formula; space group; system; theory; remark; defect formation energy [eV]
GeSiN2O; Cm, monoclinic; neutral Ge vacancy defect, 30-atom host supercell, chemical potentials taken from the elemental phases; GGA-PBE; doubtful: it includes the strain energy of another functional's geometry; 9.53
TaNbTe4; P-6m2; neutral Te vacancy (next to 3 Nb), 24-atom cell, from the pure elements; PBE+D3(BJ); -; 2.40
Co2NiSi6; P-3m1, trigonal; neutral antisite Co on the Si sublattice (next to 4 Co), 36-atom host supercell, chemical potentials taken from the elemental phases; vdW-DF-cx; doubtful: it includes the strain energy of another functional's geometry; 1.28
ordered Sn0.75Si0.25O2; Immm, orthorhombic; neutral Sn vacancy defect (site 2 of 2), 36-atom host supercell, chemical potentials taken from the elemental phases; MACE-MPA-0 (machine-learned potential); -; 9.87